DFT results

Formula & Space group & System & Theory & Result \\
\hline
NaCu$_{4}$S$_{4}$ & P-3m1 & S$_{\mathrm{Cu}}^{×}$ (3-fold site), 36-atom cell & DFT-PBEsol & density of states within about 0.4 eV of the Fermi level 0.237 states/eV per atom \\
Ti$_{6}$PdSn & Pm-3 & Ti$_{\mathrm{Sn}}^{×}$, 32-atom cell & r2SCAN+D3(BJ)-ATM+SOC & density of states within about 0.4 eV of the Fermi level 1.279 states/eV per atom \\
TaPd$_{2}$ & Immm & As$_{\mathrm{Pd}}$, 1 in 18 & DFT-HSE06 & density of states within about 0.4 eV of the Fermi level 0.401 states/eV per atom \\
TaWS$_{3}$Se & - & two-dimensional crystal & DFT-PBEsol & density of states within about 0.4 eV of the Fermi level 0.458 states/eV per atom \\
Ti$_{4}$Ir$_{3}$ & P-1 & V$_{\mathrm{Ir}}^{×}$ (site 3 of 3), 28-atom cell & DFT (LDA) & density of states within about 0.4 eV of the Fermi level 0.850 states/eV per atom \\
Ta2W2SSe7 & P3m1 & - & optB88-vdW & density of states within about 0.4 eV of the Fermi level 0.364 states/eV per atom \\
Zr$_{4}$SiC$_{2}$ & Cmcm & B$_{\mathrm{C}}$, 1 in 8 & DFT-r2SCAN & density of states within about 0.4 eV of the Fermi level 0.469 states/eV per atom \\
Mn2Fe9Co5 & P4/mmm & Ni substituting for Co (site 3 of 3), 1 in 10 & DFT-r2SCAN & density of states within about 0.4 eV of the Fermi level 0.525 states/eV per atom; spin polarisation near the Fermi level -14.98 %; net spin moment of the cell 76.69 μB; largest spin moment on one atom 2.804 μB \\